DFT results

GGA-PBEsol gives a titanium-for-zirconium substitution (Ti_Zr) (site 2 of 2) in SrHfZr2N4 [R3m] (1 in 8) a density of states within about 0.4 eV of the Fermi level of 0.252 states/eV per atom.
r2SCAN+SOC gives the neutral nitrogen interstitial (N_i) in Zr4C3P [R-3m] (32-atom cell) a density of states within about 0.4 eV of the Fermi level of 0.174 states/eV per atom.
r2SCAN+SOC predicts that a neutral sulfur vacancy (V_S) (next to 1 Mo and 2 Ta) in TaMoS2Se2 [Pmc2_1] (24-atom cell) has a density of states within about 0.4 eV of the Fermi level of 0.356 states/eV per atom.
rev-vdW-DF2 predicts that TiNi2Cu [P4/mmm] has a density of states within about 0.4 eV of the Fermi level of 0.519 states/eV per atom.
MS-PBEl predicts that Pt5PdAg2 [C2/m] has a density of states within about 0.4 eV of the Fermi level of 1.193 states/eV per atom.
N12 predicts that AlB2-type MgB2 [P6/mmm] has a density of states within about 0.4 eV of the Fermi level of 0.225 states/eV per atom.
WC gives a tin-for-tantalum substitution (Sn_Ta) in L12 TaRh3 (1 in 8) a density of states within about 0.4 eV of the Fermi level of 0.672 states/eV per atom.
r2SCAN meta-GGA gives SrY4Pt4 [C2/m] a density of states within about 0.4 eV of the Fermi level of 0.663 states/eV per atom.
DFT-LDA gives a neutral Ga-on-Mg antisite (next to 4 Ga and 8 Mg) in Mg6GaSn [P4/mmm] (32-atom cell) a density of states within about 0.4 eV of the Fermi level of 0.370 states/eV per atom.
DFT-LDA predicts that neutral selenium on the sulfur site (Se_S) (site 3 of 3) in MoVS3Se [Pmm2] (24-atom cell) has a density of states within about 0.4 eV of the Fermi level of 0.544 states/eV per atom.
DFT-LDA predicts that a hafnium-for-vanadium substitution (Hf_V) in VFe4Au [F-43m] (1 in 4) (remark: doubtful) has a density of states within about 0.4 eV of the Fermi level of 0.886 states/eV per atom, a spin polarisation near the Fermi level of -6.75 %, a net spin moment of the cell of 23.23 μB and a largest spin moment on one atom of 1.657 μB.
HSE06 hybrid DFT predicts that RhGe4 [P3_121] has a density of states within about 0.4 eV of the Fermi level of 0.201 states/eV per atom.
r2SCAN+SOC predicts that Re substituting for Ti in TiSi2 [P3212] (1 in 9) has a density of states within about 0.4 eV of the Fermi level of 0.321 states/eV per atom.
DFT-LDA gives a neutral Ag-on-Se antisite in AgCu2SbSe4 [I-42m] (32-atom cell) a density of states within about 0.4 eV of the Fermi level of 0.296 states/eV per atom.
r2SCAN meta-GGA predicts that a neutral Y vacancy in YPt2Zn [P4/mmm] (32-atom cell) has a density of states within about 0.4 eV of the Fermi level of 0.288 states/eV per atom.
r2SCAN-L predicts that a vanadium-for-niobium substitution (site 2 of 2) in Nb2TiSiC4 [P3m1] (1 in 8) has a density of states within about 0.4 eV of the Fermi level of 0.413 states/eV per atom.
HSE06 hybrid DFT predicts that a neutral nickel vacancy (V_Ni) (12-fold site) in TiNi3Si4 [Pmc2_1] (32-atom cell) has a density of states within about 0.4 eV of the Fermi level of 0.305 states/eV per atom.
r2SCAN meta-GGA predicts that a neutral aluminum vacancy (V_Al) (next to 6 Al, 6 Ni and 2 Pt) in PtNi3Al4 [I4/mmm] (32-atom cell) has a density of states within about 0.4 eV of the Fermi level of 0.445 states/eV per atom.
OFR2 predicts that a zinc-for-aluminum substitution (Zn_Al) in SrNi3Al2 [P6/mmm] (1 in 12) has a density of states within about 0.4 eV of the Fermi level of 0.456 states/eV per atom.
optPBE-vdW gives Sr6NbO8 [I4/mmm] a density of states within about 0.4 eV of the Fermi level of 0.446 states/eV per atom.
r2SCAN+SOC gives BaPt2Sb2 [C2/m] a density of states within about 0.4 eV of the Fermi level of 0.484 states/eV per atom.
AM05 predicts that Mg9LaY2 [R-3m] has a density of states within about 0.4 eV of the Fermi level of 0.904 states/eV per atom.
DFT-LDA predicts that a bismuth-for-cadmium substitution (Bi_Cd) in Yb2CdS4 [I4_1/amd] (1 in 4) (remark: doubtful) has a density of states within about 0.4 eV of the Fermi level of 0.150 states/eV per atom.
HISS predicts that a neutral germanium vacancy (V_Ge) (site 2 of 5) in ordered Sn0.1Si0.4Ge0.5 [R3m] (30-atom cell) has a density of states within about 0.4 eV of the Fermi level of 0.151 states/eV per atom.
mTASK gives In2Ga2N3As [R3m] a density of states within about 0.4 eV of the Fermi level of 0.053 states/eV per atom.
optPBE-vdW predicts that Pt substituting for Rh in NbRh3 [Pm-3m] (16.7% Pt) (remark: doubtful: the average over energy may be far from the value at the Fermi level itself, and can even change the other way) has a density of states within about 0.4 eV of the Fermi level of 0.616 states/eV per atom.
GGA-PBEsol predicts that a neutral indium vacancy (V_In) (site 1 of 2) in Ag12CuIn3 [P4/mmm] (32-atom cell) has a density of states within about 0.4 eV of the Fermi level of 0.291 states/eV per atom.
GGA-PBEsol predicts that a neutral Mg interstitial in Mg4ZnIn5 [P-1] (30-atom cell) (remark: doubtful: a label or description may not fit the structure that was computed) has a density of states within about 0.4 eV of the Fermi level of 0.377 states/eV per atom.
DFT-LDA predicts that TiMo2Si3Ge3 [C2] has a density of states within about 0.4 eV of the Fermi level of 0.380 states/eV per atom.
rev-vdW-DF2 gives TiNbC [R3m] a density of states within about 0.4 eV of the Fermi level of 0.733 states/eV per atom.
r2SCAN meta-GGA predicts that a phosphorus-for-arsenic substitution (P_As) in Cu2AsO4 [I4_1/amd] (1 in 4) has a density of states within about 0.4 eV of the Fermi level of 0.301 states/eV per atom, a spin polarisation near the Fermi level of -99.52 %, a net spin moment of the cell of 4 μB and a largest spin moment on one atom of 0.400 μB.
vdW-DF2 predicts that Ba2TiRuO6 [Cmmm] has a density of states within about 0.4 eV of the Fermi level of 0.344 states/eV per atom, a spin polarisation near the Fermi level of 2.92 % and a largest spin moment on one atom of 0.638 μB.